r2SCAN meta-GGA run on (10-12) BCeCo4 surface (P6/mmm) finished: surface energy = 2.2 J/m²
r2SCAN meta-GGA run on ReSbO6 (R-3) finished: energy of formation = -1.5 eV per atom
RPBE run on Pd3Ag4 (R-3m), (0001) surface (remark: on (0001), next to Ag) finished: barrier to splitting gaseous O2 in RPBE = 1.78 eV, transition-state energy for splitting O2 in RPBE = 1.78 eV, energy of O2's fragments side by side in RPBE = 1.74 eV
r2SCAN+rVV10 run on (010) MgO4Ta surface (P-1) finished: semilocal electron affinity = 2.64 eV, semilocal ionisation energy = 6.07 eV
DFT (PBEsol) run on (321) dizirconium silicide surface (I4/mcm) finished: surface energy = 2.3 J/m²
r2SCAN+D4 run on Hf3Te2 (I4/mmm) finished: density = 10.43 g/cm³, states at Fermi level = 0.373 per eV per atom
r2SCAN meta-GGA run on MgN2Ti (R-3m) finished: elongation of the equilibrium shape = 1.01, flatness of the equilibrium shape = 1, share of the equilibrium shape on its main form of face = 100 %, mean surface energy of the equilibrium shape = 1.205 J/m², formation energy of a 5 nm particle = -1.455 eV per atom, sphericity of the equilibrium shape = 0.81
r2SCAN meta-GGA run on Fe2TiO5 (P-1) finished: energy of formation = -2.2 eV per atom [measured: Fe2TiO5 (pseudobrookite, Cmcm): formation enthalpy = -1753.5 kJ/mol (298 K)]
r2SCAN meta-GGA run on (001) double perovskite GdMgNaO6W surface finished: ionization potential = 5.4 eV
band alignment (HSE06, as a correction to r2SCAN+rVV10) run on (11-20) yttrium indate surface (P6_3cm) finished: limiting barrier from CdTe by HSE06 = 0.90 eV, barrier for holes from CdTe by HSE06 at the most stable face = 0.90 eV, barrier for electrons from CdTe by HSE06 at the most stable face = 1.12 eV
HSE06 hybrid DFT run on K3Au3Sb2 (R-3m) finished: calculated least direct gap = 1.41 eV, calculated band gap with spin-orbit coupling = 1.10 eV
r2SCAN+rVV10 run on PbSe4Tm2 (Pnma) finished: volume = 27 Å³ per atom
r2SCAN meta-GGA run on CoSi2Y (Cmcm) finished: density = 5.26 g/cm³, energy above competing phases = -6 meV/atom, cohesive energy = 5.29 eV/atom, states at Fermi level = 0.44 per eV per atom
r2SCAN meta-GGA run on Cu2CdO4 (I41/a) (remark: no self-trapped carrier was found) finished: hole self-trapping energy = 0.00 eV
r2SCAN meta-GGA run on C3TaTi2 (Pnma), isolated Ga solute atom finished: heat of solution of Ga = 2.86 eV, heat of solution of Ga at saturation = 3.08 eV, change of volume by one atom of Ga = 10.8 Å³
r2SCAN meta-GGA run on Ba4HfO6 (R-3c) finished: electronic permittivity = 4.01, lowest optical vibration at Γ = 47 cm⁻¹, highest vibration at Γ, with the longitudinal shift = 583 cm⁻¹
r2SCAN meta-GGA run on Fe6Ge5 (C2/m) finished: largest atomic moment = 2.51 μB, magnetisation = 1.02 T, size of the spin polarisation at Fermi level = 28 %, lead of parallel spins over the best other order = 21 meV per magnetic atom
r2SCAN+U run on MgMo2O10P2 (P1) finished: density = 3.87 g/cm³, energy above competing phases = 38 meV/atom
r2SCAN meta-GGA run on Al3Fe3Mn2 (Cm), no spin finished: calculated band gap = 0.0 eV
r2SCAN meta-GGA run on CHf2 (R-3m) finished: density = 12.50 g/cm³, energy above competing phases = 38 meV/atom, cohesive energy = 7.52 eV/atom, states at Fermi level = 0.65 per eV per atom
r2SCAN+rVV10 run on HfSeTe (P3m1) finished: volume = 28 Å³ per atom
r2SCAN meta-GGA run on Pb2STe (R-3m) finished: calculated band gap = 0.9 eV
r2SCAN meta-GGA run on Hf3TaRu4 (P4/mmm) finished: surface energy of the lowest termination of the easiest face = 2.31 J/m², work function of the lowest termination of the easiest face = 4.47 eV
r2SCAN meta-GGA run on AsSb3Te3 (R3m) finished: volume = 31 Å³ per atom